Simulation summary

Fe3Te4 in C2/c | r2SCAN meta-GGA | formation energy from the elements: -0.03 eV/atom
VCoB in No. 62 | DFT (PBEsol) | formation energy from the elements: -0.61 eV/atom
CsTa14Si14N35 in No. 174 | r2SCAN meta-GGA | formation energy from the elements: -1.25 eV/atom
AcNb4C4 in No. 87 | r2SCAN meta-GGA | formation energy from the elements: -0.51 eV/atom
YZr2O5Cl in P-3m1 | r²SCAN+rVV10 | formation energy from the elements: -3.65 eV/atom
NaPd3AsP5 in No. 15 | DFT (PBEsol) | formation energy from the elements: -0.46 eV/atom
La4Se in No. 129 | r²SCAN+rVV10 | formation energy from the elements: -0.83 eV/atom
Co5ZnGeSi in No. 59 | r2SCAN meta-GGA | formation energy from the elements: -0.12 eV/atom
RbCuZnTe2 in No. 119 | r²SCAN+rVV10 | formation energy from the elements: -0.64 eV/atom
Ag2HfTeO6 in No. 163 | r2SCAN meta-GGA | formation energy from the elements: -1.55 eV/atom
BaPt4P6 in No. 15 | r2SCAN meta-GGA | formation energy from the elements: -0.91 eV/atom
In2(CN2)3 in No. 150 | r²SCAN+rVV10 | formation energy from the elements: -0.05 eV/atom